Calculations on Ge$_{2}$ZrTiO$_{6}$ (space group R3m) ([0001] axis strained uniaxially by -2.4%) with SevenNet-0 (machine-learned potential) yield an elastic strain energy of 2.347 meV/atom and an axial stress under uniaxial loading (tensile positive) of -2.268 GPa.
Calculations on CsBa2PI2 (space group P-6m2) with DFT (LDA) yield a unit-cell edge length a of 4.581 Å, a lattice parameter c of 13.44 Å, a ρ of 4.706 g/cm^3, an average nearest-neighbor distance of 3.395 Å, a minimum distance from P to its nearest neighbors of 3.163 Å and a first-shell P bond distance (max.) of 3.163 Å.